Crystal	Case	Method	Remark	Result
Ru(0001) (clean surface)	reaction RuCpEt(CO)2 → Ru(C5H5)Et(CO)* + CO* (RuCpEt(CO)2 = dicarbonyl(cyclopentadienyl)(ethyl)ruthenium) at a full inhibitor layer of acetylacetone (enol) (bound by Hacac → C5H7O2* + ½ H2; 2.5 per nm²), 1.57 nm² cell	r2SCAN+rVV10	not checked against measurements; from a constrained structure, not a true saddle; the inhibitors move aside, over an unknown barrier	transition-state level, with the zero of energy at the separated reactants 0.96 eV; activation energy Ea referenced to the adsorbed state 1.77 eV; inhibitor-induced shift in transition-state energy (inhibited minus uninhibited surface, each at its best site) 4.12 eV
a-SiO2 with an OH site density of 4.1 sites/nm²	reaction O-[C3H9Si]* + TaCl5 → O-TaCl4* + [C3H9Si]Cl at a full inhibitor layer of (dimethylamino)trimethylsilane (bound by SiMe3(NMe2) + H* → SiC3H9* + C2H7N; 2.8 per nm²), less one molecule per cell,, 1.45 nm² cell	optB88-vdW//r2SCAN+rVV10	not checked against measurements; one patch of a glass that a learned potential made; the slab has a lower form	transition-state level, with the zero of energy at the separated reactants 0.74 eV; activation energy Ea referenced to the adsorbed state 1.66 eV; energy change of reaction from isolated reactants to adsorbed products -0.31 eV; reaction energy from the separated reactants to the separated products -0.28 eV
Cu(111) (clean surface)	reaction HfCp(NMe2)3 → C11H22HfN3* + H* (by C-H scission; HfCp(NMe2)3 = (cyclopentadienyl)tris(dimethylamido)hafnium) at a full inhibitor layer of diethyl sulfide (bound by Et2S → C4H9S* + ½ H2; 2.7 per nm²), 1.48 nm² cell	optB88-vdW//r2SCAN+rVV10	not checked against measurements; an unconfirmed saddle	transition-state level, with the zero of energy at the separated reactants 0.49 eV; activation energy Ea referenced to the adsorbed state 1.44 eV; inhibitor-induced shift in transition-state energy (inhibited minus uninhibited surface, each at its best site) 1.03 eV
β-Si3N4(0001) with 6.0 Si-H and 6.0 NH per nm²	reaction RuO4 → RuO4(H)* (in which the surface's Si-H bond parts, with what it took from the surface in brackets), 1.50 nm² cell	r2SCAN+rVV10	this method missed its lab check on barriers; the path was followed in a higher electronic state	transition-state level, with the zero of energy at the separated reactants -0.07 eV
a-Al2O3 with an OH site density of 7.2 sites/nm²	reaction Mo(MeCp)(CO)2(NO) → Mo(MeCp)(CO)(NO)* + CO (Mo(MeCp)(CO)2(NO) = dicarbonyl(methylcyclopentadienyl)(nitrosyl)molybdenum) at a full inhibitor layer of aniline (bound by aniline + OH* → C6H6N* + H2O; 4.5 per nm²), less one molecule per cell,, 1.11 nm² cell	rev-vdW-DF2//r2SCAN+rVV10	not checked against measurements; a higher saddle may lie on the way; from a constrained structure, not a true saddle; one patch of a glass that a learned potential made; the constraint may raise the top; the slab has a lower form; the true top may be higher	transition-state level, with the zero of energy at the separated reactants 3.38 eV; activation energy Ea referenced to the adsorbed state 3.92 eV; inhibitor-induced shift in transition-state energy (inhibited minus uninhibited surface, each at its best site) 3.03 eV
pristine TiN(100)	reaction [C5H7O2]* + Mo(C6H6)2 → [C5H7O2]Mo(C6H6)* + C6H6 at a full inhibitor layer of acetylacetone (enol) (bound by Hacac → C5H7O2* + ½ H2; 3.4 per nm²), less one molecule per cell,, 1.78 nm² cell	optB88-vdW//r2SCAN+rVV10	not checked against measurements; a structure isn't fully relaxed; the top may be a constrained point on the way into the layer	transition-state level, with the zero of energy at the separated reactants 1.06 eV
a-HfO2 with an OH site density of 6.7 sites/nm²	reaction O-H* + HfCp(NMe2)3 → O-Hf(C5H5)(NMe2)2* + HNMe2 (HfCp(NMe2)3 = (cyclopentadienyl)tris(dimethylamido)hafnium) at a full inhibitor layer of bis(dimethylamino)dimethylsilane (bound by SiMe2(NMe2)2 + H* → SiC4H12N* + C2H7N; 1.7 per nm²), 1.19 nm² cell	r2SCAN+rVV10	not checked against measurements; one patch of a glass that a learned potential made	transition-state level, with the zero of energy at the separated reactants 1.08 eV; activation energy Ea referenced to the adsorbed state 1.87 eV; inhibitor-induced shift in transition-state energy (inhibited minus uninhibited surface, each at its best site) 2.81 eV
non-crystalline SiCN hydrogenated to 39 at.% H (cell formula Si36N22C28H54)	reaction Si-H + H2O → Si-OH + H2 of one molecule with one Si-H bond, at one 1.49 Å bond picked for a low transition state, with the attacked Si bonded to 1 H, 2 N and 1 C, and the leaving H to 1 Si	rev-vdW-DF2 on r2SCAN+rVV10 geometries	barely checked against measurements; the glass is a bond-switching model; other bonds change too; probably about 0.2 eV too low, to judge by coupled cluster on molecules	energy of the transition state with respect to the separated reactants (free molecule and glass) 1.08 eV; activation barrier ΔE‡ referenced to the molecule's most stable precursor state at the bond 1.48 eV
bare W(110)	reaction [C2H5S]* + HfCp(NMe2)3 → NMe2* + [C2H5S]Hf(C5H5)(NMe2)2 (HfCp(NMe2)3 = (cyclopentadienyl)tris(dimethylamido)hafnium) at a full inhibitor layer of diethyl sulfide (bound by Et2S → C2H5S* + C2H5*; 2.7 per nm²), 1.48 nm² cell	optB88-vdW//r2SCAN+rVV10	not checked against measurements; from a constrained structure, not a true saddle	transition-state level, with the zero of energy at the separated reactants 2.00 eV; activation energy Ea referenced to the adsorbed state 2.93 eV
Mo(110) (clean surface)	reaction MoO2Cl2 → MoO2Cl* + Cl* at a full inhibitor layer of C6H6 (bound by C6H6 → C6H5* + ½ H2; 2.6 per nm²), 1.54 nm² cell	optB88-vdW//r2SCAN+rVV10	not checked against measurements; from a constrained structure, not a true saddle; the inhibitors move aside, over an unknown barrier; the top may be a constrained point on the way into the layer	transition-state level, with the zero of energy at the separated reactants -0.93 eV
methylated silica glass (SiCOH) with three Si atoms for every two methyl groups (simulation cell Si27C18O45H54)	reaction Si-CH3 + HF → Si-F + CH4 of one molecule with one Si-CH3 bond, at one 1.84 Å bond picked as typical, with the attacked Si bonded to 3 O and 1 C, and the leaving C to 3 H and 1 Si at angles of 110°, 111° and 111° to the bond	r2SCAN on r2SCAN+rVV10 geometries	barely checked against measurements; the glass is a bond-switching model; probably about 0.2 eV too low, to judge by coupled cluster on molecules	energy of the transition state with respect to the separated reactants (free molecule and glass) 1.54 eV; activation barrier ΔE‡ referenced to the molecule's most stable precursor state at the bond 1.89 eV
amorphous Si2N2O network	reaction Si-O + H2O → Si-OH + H-O of one molecule with one Si-O bond, at one 1.64 Å bond picked as typical, with the attacked Si bonded to 1 O and 3 N, and the leaving O to 2 Si at an angle of 114° to the bond	rev-vdW-DF2 on r2SCAN+rVV10 geometries	barely checked against measurements; a learned potential made the glass; probably about 0.2 eV too low, to judge by coupled cluster on molecules; the attacked bond doesn't fully break	energy of the transition state with respect to the separated reactants (free molecule and glass) 2.02 eV
H-covered 4H-SiC(0001) with bilayer steps	reaction SiH2(g) + H* → SiH3* (insertion in a surface bond) at a surface C atom at a step's edge, 2.62 nm² cell	rev-vdW-DF2//r2SCAN+rVV10	not checked against measurements; a barrierless path may exist; a structure isn't fully relaxed	ΔE‡ measured from the infinitely separated reactants 0.34 eV
hydroxylated m-ZrO2(-111) with 4.5 bridging OH/nm²	reaction O-[C3H9Si]* + Ru(EtCp)2 → O-Ru(EtCp)* + [C3H9Si]EtCp (Ru(EtCp)2 = bis(ethylcyclopentadienyl)ruthenium) at a full inhibitor layer of (dimethylamino)trimethylsilane (bound by SiMe3(NMe2) + H* → SiC3H9* + C2H7N; 3.0 per nm²), 1.33 nm² cell	r2SCAN+rVV10	not checked against measurements; from a constrained structure, not a true saddle	transition-state level, with the zero of energy at the separated reactants 5.84 eV; activation energy Ea referenced to the adsorbed state 6.43 eV
disordered RuO2 layer on Ru(0001), with 3.8 OH per nm² (a model of ruthenium's native oxide)	reaction O-H* + Hf(NMe2)4 → O-Hf(NMe2)3* + HNMe2 (Hf(NMe2)4 = tetrakis(dimethylamido)hafnium) at a full inhibitor layer of aniline (bound by aniline + OH* → C6H6N* + H2O; 3.8 per nm²), less one molecule per cell,, 1.57 nm² cell	rev-vdW-DF2//r2SCAN+rVV10	not checked against measurements; its electronic state is in doubt; one patch of a glass that a learned potential made; the top may be a constrained point on the way into the layer	transition-state level, with the zero of energy at the separated reactants -0.18 eV; inhibitor-induced shift in transition-state energy (inhibited minus uninhibited surface, each at its best site) 2.61 eV